First-principles data

- additional sodium atom in the amorphous Ga2O3 matrix, q = +1, mean over supercells: RPA on r2SCAN's orbitals (remark: not checked against measurements; a learned potential made the glass; from 1 of 2 cells) change from r2SCAN in the barrier to migrate 10 Å from its lowest site 0.12 eV
- additional copper atom in the amorphous Y2Si2O7 matrix, q = +1, mean over supercells: RPA on r2SCAN's orbitals (remark: not checked against measurements; a learned potential made the glass; from 1 of 2 cells) change from r2SCAN in the barrier to migrate 10 Å from its lowest site -0.08 eV
- an extra Li atom in organosilicate glass (SiCOH) with one methyl group to three Si, charge +1, mean over cells: RPA on r2SCAN's orbitals (remark: not checked against measurements; the glass is a bond-switching model; from 1 of 3 cells) change from r2SCAN in the barrier to migrate 10 Å from its lowest site 0.04 eV
- additional aluminum atom in the amorphous Y2Si2O7 matrix, q = +1, mean over supercells: RPA on r2SCAN's orbitals (remark: not checked against measurements; a learned potential made the glass; a lower path may be missing; charge or spin leaves the guest in some cells; an electronic state is unsure; from 1 of 2 cells) change from r2SCAN in the barrier to migrate 10 Å from its lowest site 0.46 eV
- additional lithium atom in the amorphous TiO2 matrix, q = +1, mean over supercells: RPA on r2SCAN's orbitals (remark: not checked against measurements; a learned potential made the glass; from 1 of 3 cells) change from r2SCAN in the barrier to migrate 10 Å from its lowest site 0.07 eV
- additional aluminum atom in the amorphous Ta3N5 matrix, q = +3, mean over supercells: RPA on r2SCAN's orbitals (remark: not checked against measurements; a learned potential made the glass; a lower path may be missing; from 1 of 2 cells) change from r2SCAN in the barrier to migrate 10 Å from its lowest site -0.16 eV
- additional copper atom in the amorphous Na2Si2O5 matrix, q = +1, mean over supercells: RPA on r2SCAN's orbitals (remark: not checked against measurements; a learned potential made the glass; a saddle is unconfirmed; a lower path may be missing; from 1 of 2 cells) change from r2SCAN in the barrier to migrate 10 Å from its lowest site 0.00 eV
- one additional Cu atom in an amorphous SiOₓ network with x = 1.5, q = +1, mean over supercells: RPA on r2SCAN's orbitals (remark: not checked against measurements; the glass is a bond-switching model; from 1 of 2 cells) change from r2SCAN in the barrier to migrate 10 Å from its lowest site -0.14 eV
- Na interstitial defect in hydrogenated a-C with 36 at.% H, q = +1, mean over supercells: RPA on r2SCAN's orbitals (remark: not checked against measurements; the glass is a bond-switching model; from 1 of 2 cells) change from r2SCAN in the barrier to migrate 10 Å from its lowest site 0.00 eV
- Al_i in a-SiBCN:H (8% H), q = +1, mean over supercells: RPA on r2SCAN's orbitals (remark: not checked against measurements; the glass is a bond-switching model; the guest binds to a flaw of the glass in some cells; a lower path may be missing; from 1 of 3 cells) change from r2SCAN in the barrier to migrate 10 Å from its lowest site -0.25 eV
- interstitial Li in PSG, P/Si = 0.125, q = +1, mean over supercells: RPA on r2SCAN's orbitals (remark: not checked against measurements; the glass is a bond-switching model; from 1 of 3 cells) change from r2SCAN in the barrier to migrate 10 Å from its lowest site 0.02 eV
- additional copper atom in the amorphous SrTiO3 matrix, q = +1, mean over supercells: RPA on r2SCAN's orbitals (remark: not checked against measurements; a learned potential made the glass; from 1 of 2 cells) change from r2SCAN in the barrier to migrate 10 Å from its lowest site -0.11 eV
- an extra K atom in organosilicate glass (SiCOH) with two methyl groups to three Si, charge +1, mean over cells: RPA on r2SCAN's orbitals (remark: not checked against measurements; the glass is a bond-switching model; from 1 of 4 cells) change from r2SCAN in the barrier to migrate 10 Å from its lowest site 0.00 eV
- an extra Al atom in amorphous AlN, charge +3, mean over cells: RPA on r2SCAN's orbitals (remark: not checked against measurements; a learned potential made the glass; a lower path may be missing; from 1 of 3 cells) change from r2SCAN in the barrier to migrate 10 Å from its lowest site 0.05 eV
- additional silver atom in the amorphous SiO2 matrix, q = +1, mean over supercells: RPA on r2SCAN's orbitals (remark: not checked against measurements; a learned potential made the glass; from 1 of 4 cells) change from r2SCAN in the barrier to migrate 10 Å from its lowest site 0.05 eV
- an extra Al atom in amorphous Al2SiO5, charge +3, mean over cells: RPA on r2SCAN's orbitals (remark: not checked against measurements; a learned potential made the glass; a lower path may be missing; from 1 of 2 cells) change from r2SCAN in the barrier to migrate 10 Å from its lowest site 0.07 eV
- an extra Na atom in amorphous SrTiO3, charge +1, mean over cells: RPA on r2SCAN's orbitals (remark: not checked against measurements; a learned potential made the glass; from 1 of 2 cells) change from r2SCAN in the barrier to migrate 10 Å from its lowest site 0.03 eV
- additional copper atom in the amorphous CaMgSi2O6 matrix, q = +1, mean over supercells: RPA on r2SCAN's orbitals (remark: not checked against measurements; a learned potential made the glass; from 1 of 2 cells) change from r2SCAN in the barrier to migrate 10 Å from its lowest site -0.03 eV
- an extra K atom in amorphous Nb2O5, charge +1, mean over cells: RPA on r2SCAN's orbitals (remark: not checked against measurements; a learned potential made the glass; from 1 of 2 cells) change from r2SCAN in the barrier to migrate 10 Å from its lowest site -0.08 eV
- additional potassium atom in the amorphous Si2N2O matrix, q = +1, mean over supercells: RPA on r2SCAN's orbitals (remark: not checked against measurements; a learned potential made the glass; the guest binds to a flaw of the glass in some cells; from 1 of 3 cells) change from r2SCAN in the barrier to migrate 10 Å from its lowest site -0.01 eV